Computed values

At the PBE level, ordered PtPdGe0.5Si0.5 in Cm, no. 8 shows a density of states within about 0.4 eV of the Fermi energy of 0.333 states/eV per atom.
According to LDA, ordered Ta3.5Nb0.5CN in Pm, no. 6 ((010) in-plane biaxial strain of -2.4%) has a density of states within about 0.4 eV of the Fermi energy of 0.359 states/eV per atom.
According to revTPSS, W3Hf2Si10 in C2/m (on the lattice of W3Mo2Si10) has a density of states within about 0.4 eV of the Fermi energy of 0.256 states/eV per atom.
According to LAK, Sb10Te3 in R-3m, no. 166 has a density of states within about 0.4 eV of the Fermi energy of 0.179 states/eV per atom.
According to PW91, niobium digermanide in Pnma, no. 62 has a density of states within about 0.4 eV of the Fermi energy of 0.555 states/eV per atom.
At the rSCAN level, ordered GeS1.25Se0.5Te0.25 in Cm, no. 8 shows a density of states within about 0.4 eV of the Fermi energy of 0.245 states/eV per atom.
At the r2SCAN level, Hf5ZrN6 in P-6m2, no. 187 shows a density of states within about 0.4 eV of the Fermi energy of 0.232 states/eV per atom.
At the PBEsol level, PbSiCSn in P3m1, no. 156 shows a density of states within about 0.4 eV of the Fermi energy of 0.361 states/eV per atom.
According to PBE+D3(BJ), Ti2Pt3SSe9 in P3m1 (remark: doubtful) has a density of states within about 0.4 eV of the Fermi energy of 0.324 states/eV per atom.
According to r2SCAN, CuSe in Cmcm (+0.75% uniaxial strain along [001]) has a density of states within about 0.4 eV of the Fermi energy of 0.341 states/eV per atom, an E(ε) − E(0) of 0.352 meV/atom and a uniaxial stress (tension positive) of 0.807 GPa.
At the rev-vdW-DF2 level, ordered WTaSe1.5Te2.5 in P3m1, no. 156 (remark: doubtful) shows a density of states within about 0.4 eV of the Fermi energy of 0.438 states/eV per atom.
According to r2SCAN+D3(BJ), NbMo3Se8 in Pmm2 (remark: doubtful) has a density of states within about 0.4 eV of the Fermi energy of 0.256 states/eV per atom.